DFT results

Task: estimate the r2SCAN+rVV10 result for Fe2SrF6 (P-31m).
Answer: energy of formation -2.92 eV/atom

Task: estimate the AM05 result for AuSi2P3 (Imm2) (remark: doubtful: it includes the strain energy of another functional's geometry).
Answer: energy of formation -0.16 eV/atom

Q: What does DFT (LDA) give for Zn2SnSe4 (I-42m)?
A: The energy of formation is -0.50 eV/atom.

Task: estimate the PET-MAD-S 1.6 (machine-learned potential) result for AuAgCuNa3C6 (Cm).
Answer: energy of formation 0.23 eV/atom

Q: What does DFT-PBEsol give for PbZrMgO5 (P-1)?
A: The energy of formation is -2.26 eV/atom.

Task: estimate the MS0 result for V5TaC3 (R3) (remark: doubtful: it includes the strain energy of another functional's geometry).
Answer: energy of formation -0.47 eV/atom

Q: What does MACE-MPA-0 (machine-learned potential) give for Au2HgSnSeTe3 (Cm)?
A: The energy of formation is -0.15 eV/atom.

Task: estimate the DFT-r2SCAN result for YLa (P-6m2).
Answer: energy of formation 0.05 eV/atom

Task: estimate the GAM result for Al5Zn3Sr2 (P-4m2).
Answer: energy of formation 0.23 eV/atom

Q: What does DFT-HSE06 give for AuZnKSe2 (Cmme)?
A: The energy of formation is -0.81 eV/atom.

Task: estimate the optB88-vdW result for SnAu2BaSe4 (I222) (remark: doubtful: it includes the strain energy of another functional's geometry).
Answer: energy of formation -0.69 eV/atom

Q: What does DFT (LDA) give for HfCdO3 (R-3) (remark: doubtful: it includes the strain energy of another functional's geometry)?
A: The energy of formation is -2.86 eV/atom.

Q: What does DFT-HSE06 give for NbInO3 (R3m)?
A: The energy of formation is -2.00 eV/atom.

Task: estimate the r2SCAN+SOC result for CuPtY2 (Amm2).
Answer: energy of formation -0.83 eV/atom

Task: estimate the DFT-r2SCAN result for LuY5N6 (C2/m).
Answer: energy of formation -1.99 eV/atom

Task: estimate the DFT (LDA) result for AlPtCoTi (I-4m2) (remark: doubtful: it includes the strain energy of another functional's geometry).
Answer: energy of formation -0.80 eV/atom

Task: estimate the MS2 result for ZnIrHfMg (F-43m).
Answer: energy of formation -0.44 eV/atom

Task: estimate the MACE-MPA-0 (machine-learned potential) result for Ga4SrBa (F-43m).
Answer: energy of formation -0.39 eV/atom

Task: estimate the DFT-PBEsol result for Pb3Cd2S3Se2 (Imm2).
Answer: energy of formation -0.39 eV/atom

Task: estimate the MS0 result for Al2RuNb (P4/mmm).
Answer: energy of formation -0.57 eV/atom

Q: What does DFT-PBEsol give for Zn3Hg2MgTe6 (P3m1)?
A: The energy of formation is -0.36 eV/atom.

Task: estimate the PET-OMat-S (machine-learned potential) result for ZnAg2SiTe4 (I-4).
Answer: energy of formation -0.20 eV/atom

Task: estimate the DFT-r2SCAN result for AgCo2Si2 (P4/mbm).
Answer: energy of formation -0.20 eV/atom

Q: What does DFT-HSE06 give for InZnLa4 (P4/mmm) (remark: doubtful: it includes the strain energy of another functional's geometry)?
A: The energy of formation is -0.28 eV/atom.